Simulation summary

Compound	Space group	Case	measured	Functional	Remark	Result
hexagonal GeO₂	-	Cd_{Ge} defect	-	G0W0@r2SCAN + r2SCAN relaxation energies	not converged with the cell's size; the host's gap may be too narrow; the carriers probably lie mostly on the host's atoms; not checked against measurements	trap level Et − Ev (+3/+2) 1.48 eV
Dy2O3	Ia-3, #206	Cu at the Dy position, substitutional site 8a, coordination number 6 with O ligands, mean bond length at the site 2.28 Å	-	DD-RSH-CAM	less sure for a partly filled d or f shell; the host's gap may be too wide; this method missed its lab check	trap level Et − Ev (+1/0) 1.71 eV; trap depth Ec − Et (+1/0) 5.01 eV; trap level Et − Ev (0/-1) 2.10 eV; trap depth Ec − Et (0/-1) 4.62 eV; trap level Et − Ev (-1/-2) 5.65 eV; trap depth Ec − Et (-1/-2) 1.07 eV
ordered In₀.₂₅Al₀.₇₅As	#215	Au_{In} defect, an ordered alloy	-	DFT-HSE06	spin-orbit coupling matters here, and is left out; less sure for a partly filled d or f shell; a lower state may be missing	trap level Et − Ev (+1/0) 0.26 eV; trap depth Ec − Et (+1/0) 1.89 eV; trap level Et − Ev (0/-1) 0.63 eV; trap depth Ec − Et (0/-1) 1.52 eV
ordered Hf₀.₅Zr₀.₅O₂	#2	Crᵢ defect, an ordered alloy	-	r2SCAN with HSE06 band edges	a lower state may be missing; less sure for a partly filled d or f shell; an unsure finite-size correction; the carriers may be the host's own; a charge may not be stable; the host's gap may be too narrow	trap level Et − Ev (+5/+4) 0.35 eV; trap depth Ec − Et (+5/+4) 5.03 eV
zircon-type ZrSiO₄	-	Agᵢ defect	-	DFT-HSE06	a lower state may be missing; the carriers may be the host's own; less sure for a partly filled d or f shell; a charge may not be stable; the host's gap may be too narrow; this method missed its lab check	trap level Et − Ev (+3/+2) 0.23 eV; trap depth Ec − Et (+3/+2) 6.23 eV
α-quartz SiO₂	#154	As_{Si}–C_{O} complex, net spin 0 μB at charge +1 and 1 μB at charge 0	-	DD-r2SCAN	it has rearranged away from the named sites; the same atoms are lower as another defect	trap level Et − Ev (+1/0) 4.48 eV; trap depth Ec − Et (+1/0) 6.10 eV
4H-SiC	-	Be_{Si}–S_{C} complex, in its lowest form at each charge	-	DD-r2SCAN	not checked against measurements	trap level Et − Ev (+1/0) 0.25 eV; ∂(ε(+1/0) − E_VBM)/∂P -4 meV/GPa; rate of change with pressure of EC − ET for the (+1/0) level 7 meV/GPa
cubic AlSb	-	vanadium substituting for Al	-	DFT-HSE06	spin-orbit coupling matters here, and is left out; less sure for a partly filled d or f shell; this method missed its lab check	trap level Et − Ev (0/-1) 0.95 eV; trap depth Ec − Et (0/-1) 0.80 eV
α-Al₂O₃	-	Zn_{Al}–Hᵢ complex, net spin 0 μB at charge 0 and 1 μB at charge -1, in a metastable form at charge 0	-	DD-r2SCAN	one charge is never the lowest (negative U)	trap level Et − Ev (0/-1) 7.42 eV; trap depth Ec − Et (0/-1) 2.73 eV
Ag atom dissolved interstitially in amorphous Zr₂Al₂O₇	-	mean over cells' lowest sites	-	HSE06 on r2SCAN geometries	not checked against measurements; a learned potential made the glass; charge or spin leaves the guest in some cells	trap level Et − Ev (+1/-1) 4.20 eV
B-Nb₂O₅	#15	Agᵢ defect	-	G0W0@r2SCAN + r2SCAN relaxation energies	a lower state may be missing; less sure for a partly filled d or f shell; an unsure finite-size correction; a charge may not be stable; the host's gap is unsure; not converged with the cell's size; not checked against measurements	trap level Et − Ev (+5/+4) 0.51 eV; trap level Et − Ev (+4/+3) 0.63 eV
BiSbTe₃	#10	Sr_{Bi} defect, an ordered alloy	-	DD-RSH-CAM + a hydrogenic model with r2SCAN's band mass	an unsure finite-size correction; spin-orbit coupling matters here, and is left out; this method missed its lab check	trap level Et − Ev (0/-1) 0.00 eV; trap depth Ec − Et (0/-1) 0.47 eV
Si on Se's site in free-standing monolayer 1T-HfSe2	-	-	-	r2SCAN+rVV10	such values missed their lab check	trap level Et − Ev (-1/-2) 0.97 eV; trap depth Ec − Et (-1/-2) -0.02 eV; ε(-1/-2) vs. vacuum -4.93 eV
zircon-type HfSiO₄	-	W_{Hf} defect	-	DFT-HSE06	spin-orbit coupling matters here, and is left out; less sure for a partly filled d or f shell; the host's gap may be too narrow	trap level Et − Ev (-1/-4) 6.56 eV; trap depth Ec − Et (-1/-4) 0.68 eV
Mn atom dissolved interstitially in amorphous Si₃N₄	-	mean over cells' lowest sites	-	PBEsol on r2SCAN geometries	not checked against measurements; a learned potential made the glass; the guest binds to a flaw of the glass in some cells; charge or spin leaves the guest in some cells; this method may prefer other sites; inside a band	trap level Et − Ev (+3/+2) -0.14 eV
zinc-blende GaP	F-43m	Sb on Ga's site, net spin 0 μB at charge 0 and 1 μB at charge -1	-	DFT-r2SCAN	one charge would lose its carrier to a band; this method missed its lab check	trap level Et − Ev (0/-1) 1.85 eV; trap depth Ec − Et (0/-1) 0.00 eV
O_i defect in amorphous In-Ga-Zn oxide, cation ratio In:Ga:Zn = 3:2:1	-	at a site where it rests at charge 0 as a peroxide ion, with O bonded to In at 2.28 Å, In at 2.43 Å, In at 2.49 Å, and O bonded to In at 2.14 Å, In at 2.20 Å, In at 2.43 Å	-	DFT-r2SCAN	a learned potential made the glass; not checked against measurements, and a related check on crystals missed; one site in one model	trap level Et − Ev (0/-2) 0.28 eV
β-MoSi2	P6222	interstitial Au	-	DFT-HSE06	an unsure finite-size correction; a lower state may be missing; spin-orbit coupling matters here, and is left out; less sure for a partly filled d or f shell; this method missed its lab check	trap level Et − Ev (+1/-1) 0.41 eV; trap depth Ec − Et (+1/-1) 0.13 eV
O_i defect in amorphous In-Ga-Zn oxide, cation ratio In:Ga:Zn = 2:1:2	-	at a site where it rests at charge 0 as a peroxide ion, with O bonded to Ga at 1.97 Å, In at 2.24 Å, and O bonded to Zn at 1.98 Å, Zn at 2.00 Å, Zn at 2.43 Å	-	DFT-r2SCAN	a learned potential made the glass; not checked against measurements, and a related check on crystals missed; one site in one model; a lower form exists; includes a lasting rearrangement of the glass	trap level Et − Ev (0/-2) 0.49 eV
diamond cubic Si	-	Au_{Si}–Oᵢ complex, in its lowest form at each charge	-	DD-r2SCAN	-	trap level Et − Ev (0/-1) 0.72 eV; ∂(ε(0/-1) − E_VBM)/∂P -3 meV/GPa; rate of change with pressure of EC − ET for the (0/-1) level -14 meV/GPa
Al7BN8	Cm	Cd on Al's site, an ordered alloy, on the 4b site with 4 N neighbours at a mean 1.90 Å	-	DFT-HSE06	a charge may not be stable; the host's gap may be too narrow; not checked against measurements	trap level Et − Ev (+3/+2) 0.20 eV; trap depth Ec − Et (+3/+2) 4.84 eV
luzonite Ga₀.₇₅Al₀.₂₅As	#215	Na_{Ga} defect, an ordered alloy	-	G0W0@r2SCAN + r2SCAN relaxation energies	not converged with the cell's size; not checked against measurements	trap level Et − Ev (-1/-2) 0.69 eV
B4 ZnO	-	Au_{Zn} defect, net spin 1 μB at charge 0 and 0 μB at charge -1	ZnO (P63mc): defect level above the valence band = 450 meV (for Au, acceptor, approximate), defect level above the valence band = 0.45 eV (for Au, acceptor, photoluminescence)	DFT-HSE06	-	trap level Et − Ev (0/-1) 1.55 eV; trap depth Ec − Et (0/-1) 0.99 eV
trigonal Te	-	Asᵢ defect	-	DD-RSH-CAM	an unsure finite-size correction; a lower state may be missing; spin-orbit coupling matters here, and is left out; a charge may not be stable; this method missed its lab check	trap level Et − Ev (+3/+1) 0.00 eV; trap depth Ec − Et (+3/+1) 0.41 eV; trap depth Ec − Et (+1/0) 0.14 eV; trap depth Ec − Et (0/-1) 0.12 eV
rhombohedral LaAlO₃	#167	Ge_{La} defect	-	DFT-HSE06	r2SCAN misplaces the host's 4f levels; the host's gap may be too narrow; this method missed its lab check	trap level Et − Ev (+1/-1) 2.17 eV; trap depth Ec − Et (+1/-1) 3.31 eV
rutile SnO₂	-	Zn_{Sn} defect, net spin 3 μB at charge +1 and 2 μB at charge 0	-	DFT-HSE06	the same atoms are lower as another defect	trap level Et − Ev (+1/0) 0.50 eV; trap depth Ec − Et (+1/0) 2.36 eV
ordered In₀.₂₅Al₀.₇₅P	#215	C_{P} defect, an ordered alloy	-	r2SCAN with HSE06 band edges + a hydrogenic model with r2SCAN's band mass	the host's gap may be too narrow; this method missed its lab check	trap level Et − Ev (0/-1) 0.14 eV; trap depth Ec − Et (0/-1) 2.26 eV
cubic La₂O₃	#206	Taᵢ defect	-	r2SCAN with HSE06 band edges	a lower state may be missing; spin-orbit coupling matters here, and is left out; less sure for a partly filled d or f shell; r2SCAN misplaces the host's 4f levels; a charge may not be stable; the host's gap may be too narrow	trap level Et − Ev (+3/+2) 3.38 eV; trap depth Ec − Et (+3/+2) 1.54 eV; trap level Et − Ev (+2/+1) 4.00 eV; trap depth Ec − Et (+2/+1) 0.92 eV; trap level Et − Ev (+1/0) 4.20 eV; trap depth Ec − Et (+1/0) 0.72 eV
zinc-blende CdTe	-	W_{Cd} defect, in its lowest form at each charge	-	DFT-HSE06	not checked against measurements	trap level Et − Ev (+2/+1) 0.77 eV; ∂(ε(+2/+1) − E_VBM)/∂P -65 meV/GPa; rate of change with pressure of EC − ET for the (+2/+1) level 151 meV/GPa
C	Fd-3m	Zr on C's site, in its lowest form at each charge	-	DD-r2SCAN	-	trap level Et − Ev (0/-1) 4.97 eV; ∂(ε(0/-1) − E_VBM)/∂P 3 meV/GPa; rate of change with pressure of EC − ET for the (0/-1) level 2 meV/GPa
ordered GeSe₀.₇₅S₀.₂₅	#2	Siᵢ defect, an ordered alloy	-	DD-RSH-CAM	a lower state may be missing; this method missed its lab check	trap level Et − Ev (+2/0) 0.69 eV; trap depth Ec − Et (+2/0) 0.72 eV; trap level Et − Ev (0/-2) 0.73 eV; trap depth Ec − Et (0/-2) 0.69 eV
Si2CN4	Aea2	Rh on C's site	-	r2SCAN with HSE06 band edges	less sure for a partly filled d or f shell; an unsure finite-size correction; the carriers may be the host's own; a charge may not be stable; the host's gap may be too narrow	trap level Et − Ev (-2/-3) 4.98 eV; trap depth Ec − Et (-2/-3) 0.79 eV